Computed values

We ran r²SCAN+D3(BJ)-ATM on an In₂CO(112̄0) slab (R3m) (film 3.7 angstroms in thickness) (remark: doubtful: it includes the strain energy of another functional's geometry) and found that its surface energy is 1.0 J/m^2.
We ran PBE on an ordered Ga₀.₆Al₀.₄As₀.₆Sb₀.₄(100) slab (I4̄m2) (film 4.2 angstroms in thickness) and found that its surface energy is 0.4 J/m^2.
We ran r²SCAN on a Cd₃SSe₂(100) slab (Imm2) (film 8.6 angstroms in thickness) and found that its surface energy is 0.4 J/m^2.
We ran r²SCAN on a SrAg₂(110) slab (Imma) (film 4.0 angstroms in thickness) (remark: doubtful: it includes the strain energy of another functional's geometry) and found that its surface energy is 0.8 J/m^2.
When an α-quartz GeO₂(0001) slab (film 9.4 angstroms in thickness) is calculated with PET-OMAD-S (machine-learned potential), the surface energy is 1.0 J/m^2.
When a γ-CuBr(110) slab (F4̄3m) (film 10.1 angstroms in thickness) is calculated with PBE, the surface energy is 0.0 J/m^2.
We ran LDA on an Ag(101̄1) slab (R3̄m) (film 4.9 angstroms in thickness) (remark: doubtful: it includes the strain energy of another functional's geometry) and found that its surface energy is 1.2 J/m^2. In the lab, Ag (Fm-3m) shows a mean surface energy of 1.12 J/m² (solid at melting point).
We ran PBE on a Ta₄VC₅(010) slab (Immm) (film 8.8 angstroms in thickness) (remark: doubtful: it includes the strain energy of another functional's geometry) and found that its surface energy is 1.5 J/m^2.